MgO, complex of B at the Mg position and Al at the Mg position (B<sub>Mg</sub>–Al<sub>Mg</sub>), q = +2 by r²SCAN (remark: such values missed their lab check, which had only other elements) => initial-state Mg 2p binding-energy shift from the perfect crystal (one atom 3.1 Å from the defect's centre) 0.96 eV, initial-state Mg 2p binding-energy shift from the perfect crystal (mean over 2 atoms 3.6 Å from the defect's centre) 1.00 eV, initial-state Mg 2p binding-energy shift from the perfect crystal (one atom 4.2 Å from the defect's centre) 1.02 eV